ωB97X-D3(BJ) predicts that the gas-phase oxidative-addition TS for RhH(CO)₃ + HF → RhH₂F(CO)₃ (singlet path) has a breaking fluorine–hydrogen bond distance of 1.42 Å, a Mayer bond order of the scissile fluorine–hydrogen bond of 0.25, a distance between the Rh and F atoms of the bond being made of 2.16 Å, a Mayer bond order (MBO) of the Rh–F bond being formed of 0.41, a distance between the Rh and H atoms of the bond being made of 1.61 Å and a Mayer bond order (MBO) of the Rh–H bond being formed of 0.58.

ωB97X-D3(BJ) predicts that the gas-phase abstraction SiCl(CH3)3 + F → SiCl(CH2)(CH3)2 + HF has a distance between the newly bonded F and H atoms in the second product of 0.93 Å, a MBO(F–H) for the new bond in the second product of 0.97 and a Hirshfeld charge of the fluorine atom in the second product of -0.22 e.

ωB97X-D3(BJ) predicts that the gas-phase oxidative addition Rh(Me-amd)(CO)2 + HF → RhH(Me-amd)F(CO)2 (Me-amd: N,N'-dimethylacetamidinate) (remark: a species has a lower, rearranged form) has a distance in the product between the formerly bonded F and H atoms of 2.51 Å, a Mayer's bond order for the ruptured fluorine-hydrogen bond in the reaction product of 0.00, a new Rh–F bond length in the product of 1.97 Å, a Rh-F Mayer BO (bond formed, product) of 0.68, a new Rh–H bond length in the product of 1.55 Å and a Rh-H Mayer BO (bond formed, product) of 0.87.